First-principles data

Crystal  Symmetry  System  Theory  Remark  Combined contribution of all lanthanum atoms to the net spin magnetisation [electrons]  Combined contribution of all oxygen atoms to the net spin magnetisation [electrons]  Combined contribution of all antimony atoms to the net spin magnetisation [electrons]
hexagonal La2O3  P-3m1  Sb on La's site, charge +1, spin 1/2, about C3v symmetry  PBEsol on HSE06 geometries  this charge is never the stable one  0.04  0.62  0.33